r2SCAN predicts that Co2PdP (space group Cmcm) has a resistivity × MFP, worst axis of 16.5 ×10⁻¹⁶ Ω m² and a transport spin polarization P_t of 45 %.

r2SCAN predicts that monoclinic KLaP2S6 (space group P21/c, no. 14) has an average K Bader charge of 0.85 e, an average La Bader charge of 1.99 e, an average P Bader charge of 1.39 e and an average S Bader charge of -0.94 e.

r2SCAN gives monoclinic Ca2CuRuO6 (space group C2, no. 5) a local magnetic moment on Cu of -0.88 μB and a local magnetic moment on Ru of 1.34 μB.

r²SCAN+rVV10 gives trigonal Rb3CuHg2Cl9 (space group P-3m1, no. 164) a minimum Cu–Cl interatomic distance of 2.41 Å, a minimum Hg–Cl interatomic distance of 2.61 Å and a minimum Rb–Cl interatomic distance of 3.59 Å.